| Formula | Symmetry | Case | Method | Result |
|---|---|---|---|---|
| PtNb2S4Se2 | C2/m | neutral Nb vacancy, 27-atom cell | HISS+SOC | density of states within about 0.4 eV of the Fermi energy 0.122 states/eV per atom |
| TiZr2HfSi8 | No. 38 | substitutional tungsten impurity at the zirconium site (WZr), 1 in every 8 substituted | r2SCAN+SOC | density of states within about 0.4 eV of the Fermi energy 0.303 states/eV per atom |
| Nb5B2As | No. 69 | neutral niobium vacancy (VNb) (3-fold site), supercell of 32 atoms | r2SCAN-L | density of states within about 0.4 eV of the Fermi energy 0.402 states/eV per atom |
| Ca3TaNb3N8 | R-3m | - | SCAN+rVV10 | density of states within about 0.4 eV of the Fermi energy 0.242 states/eV per atom |
| AlPt2 | No. 225 | substitutional iridium impurity at the platinum site (IrPt), 1 in every 16 substituted | HSE06 | density of states within about 0.4 eV of the Fermi energy 0.272 states/eV per atom |
| In9Y2La | No. 123 | substitutional tantalum impurity at the yttrium site (TaY), 1 in every 4 substituted | r2SCAN+SOC | density of states within about 0.4 eV of the Fermi energy 0.432 states/eV per atom |
| RhCr2N | No. 187 | neutral nitrogen antisite on the chromium site (NCr), supercell of 36 atoms | HSE06 | density of states within about 0.4 eV of the Fermi energy 0.564 states/eV per atom |
| AlZn3 | No. 139 | neutral zinc vacancy (VZn) (site 1 of 2), supercell of 32 atoms | HSE12s | density of states within about 0.4 eV of the Fermi energy 0.273 states/eV per atom |
| Hf2Sc3N4 | No. 12 | - | optPBE-vdW | density of states within about 0.4 eV of the Fermi energy 0.318 states/eV per atom |
| Sn3GaPd4Y2 | No. 115 | neutral yttrium vacancy (VY), supercell of 30 atoms | r2SCAN | density of states within about 0.4 eV of the Fermi energy 0.484 states/eV per atom |
| La2MgGe2 | No. 127 | neutral lanthanum self-interstitial (La_i), supercell of 30 atoms | MS2 | density of states within about 0.4 eV of the Fermi energy 0.434 states/eV per atom |
| Co2B | No. 140 | substitutional vanadium impurity at the cobalt site, 6.25% V-doped | vdW-DF-cx | density of states within about 0.4 eV of the Fermi energy 1.079 states/eV per atom; degree of spin polarisation around E_F -38.34 %; net μ_spin per cell 12.05 μB; max. atomic spin moment m_s 1.136 μB |
| Sc3Se | No. 1 | neutral scandium vacancy (VSc) (14-fold site), supercell of 32 atoms | HSE12 | density of states within about 0.4 eV of the Fermi energy 0.671 states/eV per atom |
| Pd2P | No. 157 | neutral interstitial hydrogen atom (H_i), supercell of 27 atoms | LDA | density of states within about 0.4 eV of the Fermi energy 0.469 states/eV per atom |
| IrMo3Nb4 | No. 47 | - | PBEsol | density of states within about 0.4 eV of the Fermi energy 0.615 states/eV per atom |
| MoBaSbO6 | No. 149 | - | rVV10 | density of states within about 0.4 eV of the Fermi energy 0.276 states/eV per atom |
| Be3CuSe2Te2 | C2 | - | vdW-DF-cx | density of states within about 0.4 eV of the Fermi energy 0.464 states/eV per atom |
| Ta4GaC3 | P63/mmc | Si substituting for Ga, 25% Si | PBEsol | density of states within about 0.4 eV of the Fermi energy 0.319 states/eV per atom |
| CuBaSi | No. 198 | neutral silicon vacancy (VSi), supercell of 24 atoms | rev-vdW-DF2 | density of states within about 0.4 eV of the Fermi energy 0.513 states/eV per atom |
| Pd2BaSb2 | No. 129 | substitutional lead impurity at the antimony site (PbSb) (4-fold site), 1 in every 12 substituted | mBEEF | density of states within about 0.4 eV of the Fermi energy 0.505 states/eV per atom |
| TiCoScSi2 | No. 12 | substitutional manganese impurity at the cobalt site (MnCo), 1 in every 6 substituted | HSE12s | density of states within about 0.4 eV of the Fermi energy 0.333 states/eV per atom |
| HfZrB4 | P6/mmm | - | LDA | density of states within about 0.4 eV of the Fermi energy 0.091 states/eV per atom |
| HfNiAl | P-62m | Au substituting for Ni (6-fold site), 1 in 9 | PBEsol | density of states within about 0.4 eV of the Fermi energy 0.471 states/eV per atom |
| Cu3AgSr2P4 | No. 115 | - | TASK | density of states within about 0.4 eV of the Fermi energy 0.325 states/eV per atom |
| L12 TaIr3 | Pm-3m | Bi substituting for Ta, 1 in 8 | r2SCAN | density of states within about 0.4 eV of the Fermi energy 0.391 states/eV per atom |
| SnGe7 | No. 6 | substitutional phosphorus impurity at the germanium site (PGe) (site 14 of 14), 3.57% P-doped | r2SCAN+rVV10 | density of states within about 0.4 eV of the Fermi energy 0.135 states/eV per atom |
| In3AgAuPtY3 | No. 143 | - | r2SCAN | density of states within about 0.4 eV of the Fermi energy 0.398 states/eV per atom |
| GaIr2Ti | No. 139 | neutral interstitial boron atom (B_i), supercell of 32 atoms | r2SCAN | density of states within about 0.4 eV of the Fermi energy 0.262 states/eV per atom |
| Cu3Sn | P63/mmc | Ti substituting for Sn, 1 in 6 | r2SCAN+SOC | density of states within about 0.4 eV of the Fermi energy 0.338 states/eV per atom |
| LaY4 | R-3m | neutral La interstitial, 35-atom cell | PBEsol | density of states within about 0.4 eV of the Fermi energy 1.437 states/eV per atom |
| ZnNb4Si | No. 124 | substitutional indium impurity at the silicon site (InSi), 1 in every 4 substituted | r2SCAN+SOC | density of states within about 0.4 eV of the Fermi energy 0.667 states/eV per atom |
| Bi5La3Mg | No. 193 | substitutional cadmium impurity at the bismuth site (CdBi) (8-fold site), 1 in every 20 substituted | PBEsol | density of states within about 0.4 eV of the Fermi energy 0.537 states/eV per atom |